Crystal; System; Method; Remark; Result
an isolated pair of neutral Cl and Os atoms; lowest electronic state found, head-on collision, by centre-of-mass energy; scalar-relativistic PBE0; "not checked against measurements; lacks spin-orbit coupling, which matters here"; "distance of closest approach (at 1 eV) 1.687 Å; distance of closest approach (at 3 eV) 1.628 Å; distance of closest approach (at 10 eV) 1.494 Å; distance of closest approach (at 30 eV) 1.301 Å; distance of closest approach (at 100 eV) 1.055 Å"
o-Hf0.5Zr0.5O2(100) on a-Al2O3; mean line of the regular O atoms inside the amorphous Al2O3 in a stack; PBEsol on HSE06 geometries; "one small model of the interface; the alloy is an ordered stand-in"; standard deviation over atoms of the initial-state O 1s shift 0.41 eV
capacitor at V = 0 (film: wurtzite AlN (0001), both electrodes: HfN (111) with N termination); single-domain slab with 8 cation planes, HfN in the NaCl structure strained to fit it, atomically abrupt interfaces; HSE06 band edges on the r2SCAN+rVV10 line-up; this method missed its lab check; "electron barrier (interface that the polarization points away from) 1.14 eV; electron barrier (interface that the polarization points toward) 2.79 eV; hole barrier (interface that the polarization points away from) 4.57 eV; hole barrier (interface that the polarization points toward) 2.92 eV"
H loss from cyclic CH(SiH2)CHCHCHCH* to cyclic CH(SiH)CHCHCHCH* and adsorbed H on Si-terminated NbSi2(10-12); -; RPBE//rev-vdW-DF2; not checked against measurements; reaction energy (each species adsorbed separately) -0.10 eV
clean C54 TiSi2(001) surface; "Si atom (in Cl2Si2; bonded to Cl and Si, and to 2 Si and 2 Ti of the surface; one of 2 alike) of reacted Si2Cl6 (split into Cl2Si2 (on Si and Ti), 3 × Cl (on Ti) and Cl (on Si and Ti)), surface concentration Γ = 0.64 nm⁻²"; r2SCAN+rVV10; "the thin slab distorts; the surface is metastable, as it has a lower form; other products may be lower"; height above the adsorbate-free surface's top heavy atom 1.7 Å
amorphous HfO2 with 6.7 OH per nm²; reaction AlMe3 → AlMe2* + Me* (AlMe3 = trimethylaluminium), 1.19 nm² cell; r2SCAN+rVV10; one patch of a glass that a learned potential made; "length of the new Al-O bond in the product 1.83 Å; length of the new C-Hf bond in the product 2.32 Å"
low-density a-InGaZnO4 model with ρ = 5.24 g·cm⁻³; nearest metal to an H on metal at an O vacancy holding two H (charge 0); LAK ΔSCF on r2SCAN geometries; "not checked against measurements; a learned potential made the glass; most sites include a lasting rearrangement of the glass"; "core-level Zn 2p binding-energy shift (relative to its element's mean in the defect-free film, mean over 5 sites where that is Zn) 0.05 eV; core-level Zn 2p binding-energy shift (relative to its element's mean in the defect-free film, lowest of 5 sites where that is Zn) -0.27 eV; core-level Zn 2p binding-energy shift (relative to its element's mean in the defect-free film, highest of 5 sites where that is Zn) 0.63 eV; scatter (1σ) of the core-level Zn 2p binding-energy shift (over 5 sites where that is Zn) 0.36 eV"
the gas-phase dissociation PH2(CF3) → PH(CF3) + H; -; B2GP-PLYP-D3(BJ)//ωB97X-D3(BJ); not checked against measurements; bond dissociation energy at 0 K 3.41 eV
bixbyite In2O3; P on the O site (PO), spin magnetic moments of 1 and 0 μB in charge states +4 and +3, respectively; HISS; "it has rearranged away from the named sites; one charge is never the lowest (negative U); the host also self-traps holes; such values missed their lab check"; "vertical emission energy if radiative (hole capture at charge +3) 0.65 eV; vertical photoionization energy (hole release from charge +4) 2.92 eV"
As2Se3 in the amorphous state; reaction As-Se + H2O → As-OH + H-Se of one molecule with one As-Se bond, one site chosen for a low-lying TS, d(As–Se) = 2.52 Å, ∠As–Se–As = 87°, 3 Se on the attacked As, 2 As on the leaving Se; PBE0-D3(BJ) on r2SCAN+rVV10 geometries; a learned potential made the glass; "calculated gap of the cell at Γ (before the molecule comes) 2.62 eV; calculated gap of the cell at Γ (with the molecule beside it, before it reacts) 2.54 eV; calculated gap of the cell at Γ (at the transition state) 2.57 eV; calculated gap of the cell at Γ (in the product) 2.55 eV"
low-cristobalite SiO2 (101) facet terminated by single silanols at 4.9/nm²; "N atom (in a molecule with no bond to the surface; bonded to 2 N; accepting 2 H bonds from O) of intact adsorbed benzotriazole, surface concentration Γ = 0.61 nm⁻²"; r2SCAN on r2SCAN+rVV10 geometries; -; "Bader charge of N (ground state) -0.09 e; Bader charge of N (with the core hole, counting its charge) -0.37 e; adsorbate's gain of Bader electrons with the core hole (which overstates the charge transfer) 0.10"
amorphous In-Ga-Zn-O (In:Ga:Zn = 2:3:1); Ga atom (bonded to 4 O at 1.81 to 1.87 Å), pristine, quenched model 2; HSE06 on r2SCAN geometries; "such values missed their lab check; a learned potential made the glass"; quadrupole coupling C_Q of ⁷¹Ga 13.8 MHz
gaseous WOCl4(SMe2); name: tetrachloro(dimethyl sulfide)oxotungsten; ωB97X-D3(BJ); -; "smallest Cl-W-O angle 98 degrees; largest Cl-W-O angle 100 degrees; Cl-W-S angle 81 degrees; O-W-S angle 179 degrees"
4H-SiC; Zr on the C site (ZrC), 4H phase, Zr displaced from the quasi-cubic C site on relaxation, +2 charge state, 1×10²⁰ defects per cm³, without phonon-electron scattering; PBEsol (partly with r2SCAN force constants) + T-matrix and Boltzmann transport; "the same calculation in r2SCAN missed its lab check on dopants that give free carriers; the defect's scattering is probably a little low; from a small supercell, whose images affect the defect strongly"; "mean phonon-defect scattering rate (2 THz) 2.7 ns⁻¹; mean phonon-defect scattering rate (3 THz) 250 ns⁻¹; mean phonon-defect scattering rate (4 THz) 130 ns⁻¹; mean phonon-defect scattering rate (6 THz) 190 ns⁻¹; mean phonon-defect scattering rate (8 THz) 220 ns⁻¹; mean phonon-defect scattering rate (12 THz) 240 ns⁻¹"
lanthanum-doped wurtzite GaN (16.7% of cation sites); (0001) film, -1% biaxial strain, one Ga40La8N48 SQS, single-domain; PBEsol; not checked against measurements; "piezoelectric constant e33 0.82 C/m²; piezoelectric constant e31 -0.61 C/m²; piezoelectric constant e15 -0.52 C/m²; piezoelectric constant e31,f of a clamped film -0.92 C/m²"
gas-phase dissociative electron attachment e⁻ + AlMe2(NH3) → AlMe2⁻ + NH3; -; CCSD(T)//ωB97X-D3(BJ); not checked against measurements; thermochemical threshold energy at 0 K -0.11 eV
bare TiN(100); "reaction [C4H9S]* + HfCl4 → Cl* + [C4H9S]HfCl3 at a full inhibitor layer of butanethiol (bound by BuSH → C4H9S* + ½ H2; 5.6 per nm²), less one molecule per cell,, 1.78 nm² cell, gas at 10 Pa"; transition-state theory on r2SCAN+rVV10; "not checked against measurements; from a constrained structure, not a true saddle; the constraint may raise the top; the products lie above the transition state; the reference layer relaxed to a lower form; with estimated vibrations"; "Arrhenius activation energy of the reaction from the adsorbed state (250 °C) 0.84 eV; log10 of the prefactor of the reaction from the adsorbed state in s⁻¹ (250 °C) 11.6; log10 of the rate constant of the reaction from the adsorbed state in s⁻¹ (250 °C) 3.5; log10 of the reaction probability per collision (250 °C) -10.9"
amorphous In-Ga-Zn oxide (In:Ga:Zn = 2:2:1); O atom (bonded to 3 In and 1 Ga at 1.87 to 2.25 Å), defect-free, quenched sample 1; LAK on r2SCAN geometries; "such values missed their lab check; a learned potential made the glass"; quadrupole coupling C_Q of ¹⁷O -2.54 MHz
dissociation of MoO2(NH2)Br2* into MoO2Br2* and NH2* on Mo/N-terminated β-Mo2N(001); -; r2SCAN+rVV10//rev-vdW-DF2; "the same calculation in rev-vdW-DF2 missed its lab check; further bonds break past the saddle"; activation barrier from the adsorbed reactant 0.60 eV
W-doped polar orthorhombic (Pca2_1) Hf0.5Zr0.5O2 with W on 6.25% of the cation sites and compensating vacancies on 3.12% of the cation sites; σ = 0, Zr15Hf14W2O64 SQS (one configuration), monodomain, direction 1 = longest axis, direction 3 = +P defined from the fluorite structure; HSE06; not checked against measurements; "elastic constant C44 78 GPa; elastic constant C55 73 GPa; elastic constant C66 112 GPa"
a free-standing (100) film of 2 cation layers cut from polar orthorhombic (Pca21) Hf0.5Zr0.5O2; polar axis c, Hf and Zr in alternate planes, with 2 × (O replaced by 2 F) on each face per 26 Å² cell; r2SCAN+rVV10; not checked against measurements; "effective coordination number in cation layer 1 (counted from the polarization's positive face) 6.7; effective coordination number in cation layer 2 (counted from the polarization's positive face) 6.6"
TaCl5 + HN(CH3)2 → Ta(N(CH3)2)Cl4 + HCl (protonolysis, gas phase); -; ωB97M-V//ωB97X-D3(BJ); -; "Eckart tunneling factor at the highest transition state (100 °C) 1.1; Eckart tunneling factor at the highest transition state (200 °C) 1.1; Eckart tunneling factor at the highest transition state (300 °C) 1.1; Eckart tunneling factor at the highest transition state (400 °C) 1"
amorphous In-Ga-Zn-O (In:Ga:Zn = 3:1:1); O atom (bonded to 1 In and 3 Zn at 1.96 to 2.14 Å), pristine, quenched model 4; r2SCAN with semicore states; "such values missed their lab check; a learned potential made the glass"; quadrupole coupling C_Q of ¹⁷O 3.45 MHz
SiH3F(a) → SiH2F(a) + H(a) on the Si-terminated (112) face of the tetragonal polymorph of MoSi2; -; RPBE//rev-vdW-DF2; not checked against measurements; reaction energy (each species adsorbed separately) -1.06 eV